Simulation summary

r2SCAN-D4/SMD//B3LYP-D4 gives the SiF3-N(SiH3)2 + HF reaction in water (Si–N bond breaking, silicon nitride cluster model) (1 M etchant, no further explicit water, associative path) (remark: this method missed its lab check) a G(reactant complex) − G(separated reactants) at 25 °C of 22.6 kJ mol⁻¹, a free energy of TS1 (Si–F formation with H transfer) relative to the isolated reactants at 25 °C of 85.1 kJ mol⁻¹, a ΔG(INT) vs. separated reactants (adduct, 25 °C) of -28.3 kJ mol⁻¹, a ΔG‡(TS2) with respect to the separated reactants for Si–N bond scission at 25 °C of -23.4 kJ mol⁻¹ and a G(product complex) − G(separated reactants) at 25 °C of -27.4 kJ mol⁻¹.
PBE0-D3(BJ)/SMD//B3LYP-D4 predicts that Si-Ge bond breaking by OH⁻(aq) in SiGe modeled as a Si(OH)3-Ge(SiH3)3 cluster (3 added explicit waters, c(etchant) = 1 mol/L, along the associative path) (remark: this method missed its lab check) has a G(reactant complex) − G(separated reactants) at 25 °C of -23.1 kJ mol⁻¹, a free energy of TS1 (Si–O formation with H transfer) relative to the isolated reactants at 25 °C of 41.7 kJ mol⁻¹, a Gibbs free energy at 25 °C of adduct intermediate Int1 referenced to the infinitely separated reactants of 0.5 kJ mol⁻¹, a relative Gibbs energy ΔG of INT2 (bond cleaved, incoming group bound to the central atom, 25 °C, separated reactants as zero) of -65.0 kJ mol⁻¹, a free energy of the third activated complex (H transfer) relative to the sum of the individual reactant free energies at 25 °C of -42.0 kJ mol⁻¹ and a G(product complex) − G(separated reactants) at 25 °C of -75.4 kJ mol⁻¹.
PBE0-D3(BJ)/SMD//B3LYP-D4 gives the oxidative attack of aqueous H2O2, together with HF, on the Si–Ge bond of the SiGe model cluster Si(GeH3)2(OH)-GeH3 (1 mol dm⁻³ preassociated etchant, 3 further water molecules treated explicitly, oxidation in more than one elementary step) (remark: this method missed its lab check) a G(reactant complex) − G(separated reactants) at 25 °C of 14.1 kJ mol⁻¹, a relative Gibbs free energy of TS1 (Si-O bond forming and 2 H transfers, 25 °C, separated reactants set to zero) of 82.5 kJ mol⁻¹, a ΔG(INT) vs. separated reactants (adduct, 25 °C) of 47.5 kJ mol⁻¹ and a G(product complex) − G(separated reactants) at 25 °C of -421.2 kJ mol⁻¹.
ωB97M-V/C-PCM//B3LYP-D4 predicts that the aqueous cleavage of the Si-Ge bond of Si(OH)3-GeH3 (a cluster model of SiGe) by water (helped by NH3) (3 further explicit waters, etchant at 1 mol/L, associative path) (remark: this method missed its lab check) has a G(reactant complex) − G(separated reactants) at 25 °C of 19.1 kJ mol⁻¹, a G_rel of the 1st TS (forming Si–O bond, 25 °C, zero at separated reactants) of 58.5 kJ mol⁻¹, a Gibbs free energy at 25 °C of adduct intermediate Int1 referenced to the infinitely separated reactants of 53.2 kJ mol⁻¹, a G(INT2, adduct) − G(separated reactants) at 25 °C of 45.4 kJ mol⁻¹, a free energy of the third intermediate, with the bond cleaved and a new group attached to the centre, with respect to the isolated reactants at 25 °C of -3.3 kJ mol⁻¹ and a ΔG‡ of TS4 (H transfer) measured from the separated reactants at 25 °C of 9.5 kJ mol⁻¹.
LC-ωPBE-D3(BJ)/SMD//B3LYP-D4 predicts that the attack of OH⁻, accompanied by N(CH3)4⁺, that cleaves the Si–Ge bond of SiH(GeH3)2-GeH3 (a molecular model of SiGe) in water (microsolvated by 3 additional H2O, c(preassociated etchant) = 1 mol/L, associative path) (remark: this method missed its lab check) has a G(reactant complex) − G(separated reactants) at 25 °C of 23.9 kJ mol⁻¹, a G_rel of the 1st TS (forming Si–O bond, 25 °C, zero at separated reactants) of 53.1 kJ mol⁻¹, a Gibbs free energy at 25 °C of adduct intermediate Int1 referenced to the infinitely separated reactants of 37.6 kJ mol⁻¹, a relative Gibbs energy ΔG of INT2 (bond cleaved, incoming group bound to the central atom, 25 °C, separated reactants as zero) of 31.4 kJ mol⁻¹, a free energy of the third activated complex (H transfer) relative to the sum of the individual reactant free energies at 25 °C of 37.5 kJ mol⁻¹ and a G(product complex) − G(separated reactants) at 25 °C of -39.7 kJ mol⁻¹.
ωB97M-V/SMD//B3LYP-D4 predicts that the attack of OH⁻, accompanied by N(CH3)4⁺, that cleaves the Si–N bond of Si(CH3)(NH2)2-NHSiH3 (a molecular model of SiCN) in water (microsolvated by 3 additional H2O, c(preassociated etchant) = 1 mol/L, associative path) (remark: this method missed its lab check) has a G(reactant complex) − G(separated reactants) at 25 °C of 25.6 kJ mol⁻¹, a G_rel of the 1st TS (forming Si–O bond, 25 °C, zero at separated reactants) of 71.3 kJ mol⁻¹, a ΔG(INT) vs. separated reactants (adduct, 25 °C) of 44.4 kJ mol⁻¹, a ΔG(separated reactants → TS2) for Si–N bond cleavage with transfer of hydrogen at 25 °C of 69.5 kJ mol⁻¹ and a G(product complex) − G(separated reactants) at 25 °C of -17.0 kJ mol⁻¹.
ωB97M-V/C-PCM//B3LYP-D4 predicts that the aqueous cleavage of the Si-H bond of Si-H on the dimer of a nine-atom cage cut from Si(100) and capped with H (a cluster model of silicon) by water (helped by NH3) (3 added explicit waters, c(etchant) = 1 mol/L, along the associative path) (remark: this method missed its lab check) has a G(reactant complex) − G(separated reactants) at 25 °C of 36.3 kJ mol⁻¹, a free energy of TS1 (Si–O formation with H transfer) relative to the isolated reactants at 25 °C of 79.2 kJ mol⁻¹, a ΔG(INT) vs. separated reactants (adduct, 25 °C) of 68.3 kJ mol⁻¹, a free energy of the second transition state (Si–H bond breaking with 2 hydrogen transfers) with respect to the isolated reactants at 25 °C of 109.5 kJ mol⁻¹ and a G(product complex) − G(separated reactants) at 25 °C of -16.8 kJ mol⁻¹.
PBE0-D3(BJ)/SMD//B3LYP-D4 predicts that the aqueous oxidation of the Si-H bond of SiH-H on an edge of a ten-atom cage cut from silicon and capped with H, as on a (100) face (a cluster model of silicon) by H2O2 with HF (3 further explicit waters, etchant at 1 mol/L, its parts already together, one-step oxidation) (remark: this method missed its lab check) has a G(reactant complex) − G(separated reactants) at 25 °C of 27.6 kJ mol⁻¹, a ΔG(separated reactants → TS) at 25 °C with Si–O/H–O forming, Si–H/O–O breaking and 4 H transferring of 122.6 kJ mol⁻¹ and a G(product complex) − G(separated reactants) at 25 °C of -393.8 kJ mol⁻¹.
LC-ωPBE-D3(BJ)/SMD//B3LYP-D4 gives Si-Ge bond oxidation in an aqueous medium with H2O2 as the oxidizing agent (SiGe represented by a SiH2(GeH3)-GeH3 cluster) (stepwise oxidative pathway, 1 M etchant, 2 added explicit waters) (remark: this method missed its lab check) a G(reactant complex) − G(separated reactants) at 25 °C of 25.5 kJ mol⁻¹, a relative Gibbs free energy of TS1 (Si-O bond forming and 2 H transfers, 25 °C, separated reactants set to zero) of 126.1 kJ mol⁻¹, a ΔG(INT) vs. separated reactants (adduct, 25 °C) of 128.0 kJ mol⁻¹, a G(TS2) − G(separated reactants) at 25 °C (TS2: Ge–O formation, Si–Ge and O–O cleavage, H transfer) of 149.6 kJ mol⁻¹ and a G(product complex) − G(separated reactants) at 25 °C of -395.1 kJ mol⁻¹.
r2SCAN-D4/SMD//B3LYP-D4 gives Si-O bond rupture in Si(OH)2F-OH induced by OH⁻ in aqueous solution (3 added explicit waters, c(etchant) = 1 mol/L, along the associative path) (remark: this method missed its lab check) a G(reactant complex) − G(separated reactants) at 25 °C of -29.6 kJ mol⁻¹, a G_rel of the 1st TS (forming Si–O bond, 25 °C, zero at separated reactants) of 15.8 kJ mol⁻¹, a ΔG(INT) vs. separated reactants (adduct, 25 °C) of -18.2 kJ mol⁻¹, a Gibbs free energy of TS2 (Si–O bond cleavage with 2 H transfers) relative to the separated reactants at 25 °C of 16.9 kJ mol⁻¹ and a G(product complex) − G(separated reactants) at 25 °C of -30.0 kJ mol⁻¹.
ωB97M-V/C-PCM//B3LYP-D4 gives the combined attack of HF and H3O⁺ on a SiH(GeH3)(OH)-GeH3 cluster representing SiGe with Si–Ge bond rupture in aqueous medium (microsolvated by 3 additional H2O, c(preassociated etchant) = 1 mol/L, associative path) (remark: this method missed its lab check) a G(reactant complex) − G(separated reactants) at 25 °C of 31.9 kJ mol⁻¹, a relative Gibbs free energy of TS1 (Si-F bond forming and 2 H transfers, 25 °C, separated reactants set to zero) of 40.5 kJ mol⁻¹, a ΔG(INT) vs. separated reactants (adduct, 25 °C) of 20.8 kJ mol⁻¹, a Gibbs free energy of TS2 (Si–Ge bond cleavage with 2 H transfers) relative to the separated reactants at 25 °C of 117.0 kJ mol⁻¹ and a G(product complex) − G(separated reactants) at 25 °C of -80.9 kJ mol⁻¹.
r2SCAN-D4/SMD//B3LYP-D4 gives the aqueous cleavage of the Si-O bond of Si(CF3)(OH)2-OSiH3 (a cluster model of a low-k film or a silane's monolayer) by water (helped by H3PO4) (3 further explicit waters, etchant at 1 mol/L, associative path) (remark: this method missed its lab check) a G(reactant complex) − G(separated reactants) at 25 °C of 7.6 kJ mol⁻¹, a G_rel of the 1st TS (forming Si–O bond, 25 °C, zero at separated reactants) of 36.5 kJ mol⁻¹, a Gibbs free energy at 25 °C of adduct intermediate Int1 referenced to the infinitely separated reactants of 35.1 kJ mol⁻¹, a ΔG(TS2, 2 H transfers) vs. separated reactants at 25 °C of 44.6 kJ mol⁻¹, a G(INT2, adduct) − G(separated reactants) at 25 °C of 35.0 kJ mol⁻¹ and a free energy of the third activated complex (H transfer) relative to the sum of the individual reactant free energies at 25 °C of 40.9 kJ mol⁻¹.
PBE0-D3(BJ)/SMD//B3LYP-D4 gives the cluster-model (Si10, H-capped, (100)-like) edge SiF2-Si bond under oxidation by H2O2 with NH3 in aqueous solution (1 mol dm⁻³ preassociated etchant, 3 further water molecules treated explicitly, oxidation in more than one elementary step) (remark: this method missed its lab check) a G(reactant complex) − G(separated reactants) at 25 °C of 40.3 kJ mol⁻¹, a relative Gibbs free energy of TS1 (Si-O bond forming and 2 H transfers, 25 °C, separated reactants set to zero) of 31.5 kJ mol⁻¹, a ΔG(INT) vs. separated reactants (adduct, 25 °C) of -2.0 kJ mol⁻¹, a relative Gibbs energy of TS2 at 25 °C (forming Si–O, breaking Si–Si and O–O, separated reactants = 0) of 0.3 kJ mol⁻¹ and a G(product complex) − G(separated reactants) at 25 °C of -507.0 kJ mol⁻¹.
ωB97M-V/SMD//B3LYP-D4 gives aqueous Si–C bond cleavage by H2O, assisted by NH3, in the low-k organosilicate model cluster Si(OH)F2-CH3 (3 added explicit waters, c(etchant) = 1 mol/L, along the associative path) (remark: this method missed its lab check) a G(reactant complex) − G(separated reactants) at 25 °C of 10.6 kJ mol⁻¹, a free energy of TS1 (Si–O formation with H transfer) relative to the isolated reactants at 25 °C of 46.4 kJ mol⁻¹, a ΔG(INT) vs. separated reactants (adduct, 25 °C) of 6.4 kJ mol⁻¹, a relative free energy of TS2 at 25 °C (Si-C cleavage and H transfer, separated reactants taken as zero) of 147.9 kJ mol⁻¹ and a G(product complex) − G(separated reactants) at 25 °C of -78.2 kJ mol⁻¹.
ωB97M-V/C-PCM//B3LYP-D4 predicts that the aqueous cleavage of the Si-N bond of SiCl(OH)2-NHSiH3 (a cluster model of nitride with leftover Cl) by H2PO4⁻ (3 added explicit waters, c(etchant) = 1 mol/L, along the associative path) (remark: this method missed its lab check) has a G(reactant complex) − G(separated reactants) at 25 °C of 7.6 kJ mol⁻¹, a G_rel of the 1st TS (forming Si–O bond, 25 °C, zero at separated reactants) of 8.7 kJ mol⁻¹, a Gibbs free energy at 25 °C of adduct intermediate Int1 referenced to the infinitely separated reactants of -9.6 kJ mol⁻¹, a ΔG‡(TS2, H transfer) measured from the separated reactants at 25 °C of 24.5 kJ mol⁻¹, a G(INT2, adduct) − G(separated reactants) at 25 °C of -14.7 kJ mol⁻¹ and a TS3 free energy vs. free reactants (Si-N bond rupture, 25 °C) of 1.2 kJ mol⁻¹.
LC-ωPBE-D3(BJ)/SMD//B3LYP-D4 gives Si–N bond cleavage by aqueous HF2⁻ in the silicon nitride cluster model Si(NH2)3-NH2 (1 extra explicit H2O, etchant concentration 1 mol/L, stepwise via adduct) (remark: this method missed its lab check; with so few waters the separated reactants lie too high, so the etchant seems too reactive) a G(reactant complex) − G(separated reactants) at 25 °C of 26.8 kJ mol⁻¹, a G_rel of the 1st TS (forming Si–F bond, 25 °C, zero at separated reactants) of 59.8 kJ mol⁻¹, a ΔG(INT) vs. separated reactants (adduct, 25 °C) of -2.3 kJ mol⁻¹, a ΔG‡(TS2) with respect to the separated reactants for Si–N bond scission at 25 °C of 27.8 kJ mol⁻¹ and a G(product complex) − G(separated reactants) at 25 °C of -26.6 kJ mol⁻¹.
PBE0-D3(BJ)/SMD//B3LYP-D4 predicts that the aqueous oxidation of the Ge-Ge bond of GeH(OH)2-GeH3 (a cluster model of germanium) by H2O2 with HF (3 further explicit waters, etchant at 1 mol/L, its parts already together, multistep oxidation) (remark: this method missed its lab check) has a G(reactant complex) − G(separated reactants) at 25 °C of 16.3 kJ mol⁻¹, a free energy of TS1 (Ge–O formation with H transfer) relative to the isolated reactants at 25 °C of 105.3 kJ mol⁻¹, a Gibbs free energy at 25 °C of adduct intermediate Int1 referenced to the infinitely separated reactants of 43.8 kJ mol⁻¹, a Gibbs free energy of TS2 (Ge–F bond formation) relative to the separated reactants at 25 °C of 95.1 kJ mol⁻¹, a G(INT2, adduct) − G(separated reactants) at 25 °C of 79.1 kJ mol⁻¹ and a Gibbs energy of the third transition state relative to the separated reactants (Ge-O forms, Ge-Ge breaks, O-O breaks and 2 H transfers, 25 °C) of 109.8 kJ/mol.
r2SCAN-D4/SMD//B3LYP-D4 predicts that Si–N bond cleavage by H3PO4 together with H3O⁺ in the silicon nitride cluster model Si(OH)F2-NHSiH3 in aqueous solution (microsolvated by 3 additional H2O, c(preassociated etchant) = 1 mol/L, associative path) (remark: this method missed its lab check) has a G(reactant complex) − G(separated reactants) at 25 °C of 26.3 kJ mol⁻¹, a G_rel of the 1st TS (forming Si–O bond, 25 °C, zero at separated reactants) of 51.4 kJ mol⁻¹, a Gibbs free energy at 25 °C of adduct intermediate Int1 referenced to the infinitely separated reactants of 31.3 kJ mol⁻¹, a ΔG‡(TS2, H transfer) measured from the separated reactants at 25 °C of 37.6 kJ mol⁻¹, a G(INT2, adduct) − G(separated reactants) at 25 °C of -1.9 kJ mol⁻¹ and a G(product complex) − G(separated reactants) at 25 °C of -40.6 kJ mol⁻¹.
ωB97M-V/SMD//B3LYP-D4 gives the aqueous cleavage of the Si-O bond of SiF3-OZr(OH)3 (a cluster model of a silicate of Zr) by acid hydrolysis with H3O⁺ (3 further explicit waters, etchant at 1 mol/L, associative path) (remark: this method missed its lab check; includes the metal's uptake of water; the metal may hold too few waters; forms with a further bridge, which can be much lower, were left out) a G(reactant complex) − G(separated reactants) at 25 °C of -55.3 kJ mol⁻¹, a free energy of TS1 (Si–O formation with H transfer) relative to the isolated reactants at 25 °C of -13.8 kJ mol⁻¹, a Gibbs free energy at 25 °C of adduct intermediate Int1 referenced to the infinitely separated reactants of -45.3 kJ mol⁻¹, a ΔG‡(TS2, H transfer) measured from the separated reactants at 25 °C of 1.7 kJ mol⁻¹, a G(INT2, adduct) − G(separated reactants) at 25 °C of -29.7 kJ mol⁻¹ and a TS3 free energy vs. free reactants (Si-O bond rupture, 25 °C) of -11.6 kJ mol⁻¹.
PBE0-D3(BJ)/SMD//B3LYP-D4 gives Hf-O bond breaking by OH⁻(aq) in HfO2 modeled as a Hf(OH)3-OHf(OH)3 cluster (4 additional explicit water molecules, 1 M etchant, hydrolysis) (remark: this method missed its lab check; includes the metal's uptake of water; the metal may hold too few waters; forms with a further bridge, which can be much lower, were left out) a G(reactant complex) − G(separated reactants) at 25 °C of -122.1 kJ mol⁻¹, a Gibbs free energy of activation for Hf–O bond cleavage at 25 °C relative to the separated reactants of -64.3 kJ mol⁻¹ and a G(product complex) − G(separated reactants) at 25 °C of -103.3 kJ mol⁻¹.
PBE0-D3(BJ)/SMD//B3LYP-D4 predicts that attack by H2O2, with retention of its O–O bond, that ruptures the Hf–O bond of a Hf(OH)3-OHf(OH)3 cluster representing HfO2 in aqueous medium (3 added explicit waters, c(etchant) = 1 mol/L, via initial addition of the new group to the metal) (remark: this method missed its lab check; includes the metal's uptake of water; the metal may hold too few waters; forms with a further bridge, which can be much lower, were left out) has a G(reactant complex) − G(separated reactants) at 25 °C of -64.8 kJ mol⁻¹, a G_rel of the 1st TS (forming Hf–O bond, 25 °C, zero at separated reactants) of -51.0 kJ mol⁻¹, a free energy of intermediate 1 (bond not yet cleaved, new ligand other than water bound to the metal) at 25 °C with respect to the separated reactants of -73.4 kJ mol⁻¹, a relative Gibbs energy ΔG of INT2 (bond uncleaved, incoming non-water group bound to the metal, 25 °C, separated reactants as zero) of -90.1 kJ mol⁻¹, a Gibbs free energy at 25 °C of the 3rd intermediate (bond uncleaved, newly coordinated non-aqua ligand on the metal) minus that of the isolated reactants of -89.2 kJ mol⁻¹ and a Gibbs free energy change at 25 °C on going from the separated reactants to transition state 4 (breaking of the Hf-O bond) of -43.1 kJ mol⁻¹.
DLPNO-CCSD(T)/CBS//B3LYP-D4 plus ωB97M-V/SMD solvation predicts that the aqueous cleavage of the Si-O bond of Si(OH)3-OSiH3 (a cluster model of SiO2) by H3PO4 (3 further explicit waters, etchant at 1 mol/L, associative path) (remark: this method missed its lab check) has a G(reactant complex) − G(separated reactants) at 25 °C of 20.1 kJ mol⁻¹.
ωB97M-V/C-PCM//B3LYP-D4 gives the aqueous cleavage of the Si-N bond of SiF3-NHSiF3 (a cluster model of silicon nitride) by acid hydrolysis with H3O⁺ (3 further explicit waters, etchant at 1 mol/L, associative path) (remark: this method missed its lab check; probably too high, as the hydronium must stay beside the bond) a G(reactant complex) − G(separated reactants) at 25 °C of 40.6 kJ mol⁻¹, a G_rel of the 1st TS (forming Si–O bond, 25 °C, zero at separated reactants) of 55.8 kJ mol⁻¹, a Gibbs free energy at 25 °C of adduct intermediate Int1 referenced to the infinitely separated reactants of 52.3 kJ mol⁻¹, a G(INT2, adduct) − G(separated reactants) at 25 °C of 62.7 kJ mol⁻¹, a free energy of the third activated complex (H transfer) relative to the sum of the individual reactant free energies at 25 °C of 64.5 kJ mol⁻¹ and a Gibbs energy ΔG at 25 °C of the third intermediate (an adduct) referenced to infinitely separated reactants of 35.0 kJ mol⁻¹.
ωB97M-V/C-PCM//B3LYP-D4 predicts that Zr–O bond cleavage in Zr(OH)3-OZr(OH)3 (a cluster model of ZrO2) by H3PO4 in aqueous solution (6 added explicit waters, c(etchant) = 1 mol/L, via initial addition of the new group to the metal) (remark: this method missed its lab check; includes the metal's uptake of water; the metal may hold too few waters; forms with a further bridge, which can be much lower, were left out) has a G(reactant complex) − G(separated reactants) at 25 °C of -147.1 kJ mol⁻¹, a G_rel of the 1st TS (forming Zr–O bond, 25 °C, zero at separated reactants) of -109.2 kJ mol⁻¹, a ΔG of the intermediate vs. separated reactants (bond intact, new ligand other than H2O on the metal, 25 °C) of -157.5 kJ mol⁻¹, a ΔG‡(TS2) with respect to the separated reactants for Zr–O bond scission at 25 °C of -88.9 kJ mol⁻¹ and a G(product complex) − G(separated reactants) at 25 °C of -158.3 kJ mol⁻¹.
LC-ωPBE-D3(BJ)/SMD//B3LYP-D4 predicts that the breaking of the Hf-O bond by HCl(aq) in hafnium silicate modeled as the cluster Hf(OSiH3)2(OH)-OSiH3 (route starting with metal binding of the new group, in 1 M pre-associated etchant with 3 extra explicit solvent waters) (remark: this method missed its lab check; includes the metal's uptake of water; the metal may hold too few waters; forms with a further bridge, which can be much lower, were left out) has a G(reactant complex) − G(separated reactants) at 25 °C of -81.3 kJ mol⁻¹, a G_rel of the 1st TS (forming Hf–Cl bond, 25 °C, zero at separated reactants) of -35.1 kJ mol⁻¹, a free energy of intermediate 1 (bond not yet cleaved, new ligand other than water bound to the metal) at 25 °C with respect to the separated reactants of -82.0 kJ mol⁻¹, a ΔG(TS2, 2 H transfers) vs. separated reactants at 25 °C of -42.2 kJ mol⁻¹, a relative Gibbs energy ΔG of INT2 (bond uncleaved, incoming non-water group bound to the metal, 25 °C, separated reactants as zero) of -46.1 kJ mol⁻¹ and a TS3 free energy vs. free reactants (Hf-O bond rupture, 25 °C) of -15.5 kJ mol⁻¹.
r2SCAN-D4/SMD//B3LYP-D4 predicts that the aqueous cleavage of the Si-Si bond of SiH3-SiH3 (a cluster model of silicon) by F⁻ (1 further explicit water, etchant at 1 mol/L, associative path) (remark: this method missed its lab check; with so few waters the separated reactants lie too high, so the etchant seems too reactive) has a G(reactant complex) − G(separated reactants) at 25 °C of 19.5 kJ mol⁻¹, a Gibbs free energy at 25 °C of adduct intermediate Int1 referenced to the infinitely separated reactants of 13.6 kJ mol⁻¹, a relative Gibbs energy ΔG of INT2 (bond cleaved, incoming group bound to the central atom, 25 °C, separated reactants as zero) of 45.2 kJ mol⁻¹, a free energy of the third intermediate, with the bond cleaved and a new group attached to the centre, with respect to the isolated reactants at 25 °C of 40.5 kJ mol⁻¹, a ΔG‡ of TS4 (H transfer) measured from the separated reactants at 25 °C of 36.7 kJ mol⁻¹ and a G(product complex) − G(separated reactants) at 25 °C of -60.5 kJ mol⁻¹.
r2SCAN-D4/SMD//B3LYP-D4 predicts that Si–Si bond cleavage in the silicon cluster model SiH(SiH3)2-SiH3 by HF and acetic acid in aqueous solution (microsolvated by 3 additional H2O, c(preassociated etchant) = 1 mol/L, associative path) (remark: this method missed its lab check) has a G(reactant complex) − G(separated reactants) at 25 °C of 25.1 kJ mol⁻¹.
DLPNO-CCSD(T)/CBS//B3LYP-D4 plus ωB97M-V/SMD solvation gives the aqueous acid hydrolysis with H3O⁺ of the Al–O bond of Al(OH)2(H2O)–OSi(OH)3 (cluster model of Al silicate) (3 additional explicit water molecules, 1 M etchant, hydrolysis) (remark: this method missed its lab check; includes the metal's uptake of water; the metal may hold too few waters; forms with a further bridge, which can be much lower, were left out) a G(reactant complex) − G(separated reactants) at 25 °C of -21.7 kJ mol⁻¹ and a G(product complex) − G(separated reactants) at 25 °C of 4.9 kJ mol⁻¹.
ωB97M-V/SMD//B3LYP-D4 gives the wet chemical oxidation of the Si-Si bond of SiH(SiH3)2-SiH3 (Si cluster model) with aqueous H2O2 (stepwise oxidative pathway, 1 M etchant, 4 added explicit waters) (remark: this method missed its lab check) a G(reactant complex) − G(separated reactants) at 25 °C of 30.8 kJ mol⁻¹, a Gibbs free energy of the intermediate (bond intact) relative to the separated reactants at 25 °C of 100.6 kJ mol⁻¹, a G(TS2) − G(separated reactants) at 25 °C (TS2: Si–O formation, Si–Si and O–O cleavage, 2 H transfers) of 134.9 kJ mol⁻¹ and a G(product complex) − G(separated reactants) at 25 °C of -452.1 kJ mol⁻¹.
LC-ωPBE-D3(BJ)/SMD//B3LYP-D4 gives the reaction of the F⁻ ion with SiH(SiH3)F-H (a cluster model of Si) in water that breaks the Si-H bond (3 added explicit waters, c(etchant) = 1 mol/L, along the associative path) (remark: this method missed its lab check) a G(reactant complex) − G(separated reactants) at 25 °C of 29.9 kJ mol⁻¹, a ΔG(INT) vs. separated reactants (adduct, 25 °C) of 5.9 kJ mol⁻¹, a ΔG(TS2, Si–H cleavage + H transfer) vs. separated reactants at 25 °C of 97.9 kJ mol⁻¹ and a G(product complex) − G(separated reactants) at 25 °C of -69.0 kJ mol⁻¹.
ωB97M-V/C-PCM//B3LYP-D4 predicts that the aqueous cleavage of the B-O bond of [BF3-OSiH3]⁻ (a cluster model of borosilicate glass) by water (helped by H3PO4) (direct mechanism with no adduct intermediate, 3 additional explicit waters, etchant concentration 1 mol/L) (remark: this method missed its lab check) has a G(reactant complex) − G(separated reactants) at 25 °C of 8.0 kJ mol⁻¹, a ΔG(TS) relative to separated reactants (B–O formation, B–O scission, H transfer, 25 °C) of 125.9 kJ mol⁻¹ and a G(product complex) − G(separated reactants) at 25 °C of 21.1 kJ mol⁻¹.
ωB97M-V/SMD//B3LYP-D4 predicts that Hf-O bond scission by aqueous OH⁻ in Hf(OSiH3)2(OH)-OSiH3 (a model cluster for Hf silicate) (3 additional explicit water molecules, 1 M etchant, hydrolysis) (remark: this method missed its lab check; includes the metal's uptake of water; the metal may hold too few waters; forms with a further bridge, which can be much lower, were left out) has a G(reactant complex) − G(separated reactants) at 25 °C of -87.8 kJ mol⁻¹, a Gibbs free energy of activation for Hf–O bond cleavage at 25 °C relative to the separated reactants of -26.6 kJ mol⁻¹ and a G(product complex) − G(separated reactants) at 25 °C of -60.3 kJ mol⁻¹.